Calculated properties

MgY2Au (space group P4/mmm) was studied in r²SCAN, where its phonon resistivity ρph perpendicular to c at T = 300 K equals 36.47 uOhm cm, its phonon-limited resistivity along the c axis at 300 K equals 57.37 uOhm cm, its electron-phonon mass enhancement parameter λ equals 0.545 and its electron mean free path λ (300 K) equals 3.637 nm. HgF (mercury fluoride) (space group #139) was studied in vdW-DF3-opt2 (remark: without LO-TO splitting), where its maximum zone-center phonon frequency (no LO-TO splitting) equals 335 cm⁻¹. Within PBEsol, ordered AlP₀.₂₅Sb₀.₇₅ (space group #156) is found to have a mean atomic volume of 26.8 Å³/atom. Within OFR2, Ru₂NiGa intermetallic (space group #123) is found to have an electronic density of states near the Fermi level (within about 0.2 eV) of 0.910 states/eV per atom and a Fermi-surface average of vF of 3.712 10⁵ m/s.